Calculated properties

* monoclinic ZrO2, vacancy-Nb pair (V_O–Nb_Zr), charge +2, spin 1/2, on the O site with 3 Zr at a mean 2.09 Å, about C1 symmetry, nucleus: Nb with 6 O at 1.93 to 2.24 Å, part of the defect and with the most spin: HSE (remark: transition-metal guests' couplings missed their lab check; much of the isotropic part may be the PAW potential's error; the PAW potential put a test molecule's isotropic part far off; the orbital term is left out, and may be large) principal component of A(⁹³Nb) with the smallest absolute value -86.8 MHz, intermediate-magnitude principal value of the ⁹³Nb hyperfine tensor 165 MHz, largest-magnitude principal value of the ⁹³Nb hyperfine tensor 195 MHz, A_iso,core(⁹³Nb) -36.6 MHz
* monoclinic HfO2 (P2_1/c, no. 14), Y-Nb pair (Y_Hf–Nb_Hf), charge +1, spin 1/2, about C1 symmetry, nucleus: Nb with 7 O at 1.88 to 2.24 Å, part of the defect, 3.71 Å from the atom with the most spin: HSE (remark: transition-metal guests' couplings missed their lab check) principal component of A(⁹³Nb) with the smallest absolute value -0.87 MHz, intermediate-magnitude principal value of the ⁹³Nb hyperfine tensor -1.81 MHz, largest-magnitude principal value of the ⁹³Nb hyperfine tensor -2.10 MHz, A_iso,core(⁹³Nb) 0.07 MHz
* α-Al2O3, Nb at the Al position (Nb_Al), charge 0, spin 1, about C3 symmetry, nucleus: Nb with 6 O at 2.04 to 2.13 Å, part of the defect and with the most spin: HSE (remark: transition-metal guests' couplings missed their lab check; much of the isotropic part may be the PAW potential's error; the PAW potential put a test molecule's isotropic part far off; the orbital term is left out, and may be large) principal component of A(⁹³Nb) with the smallest absolute value -218 MHz, intermediate-magnitude principal value of the ⁹³Nb hyperfine tensor -218 MHz, largest-magnitude principal value of the ⁹³Nb hyperfine tensor -336 MHz, A_iso,core(⁹³Nb) -45.1 MHz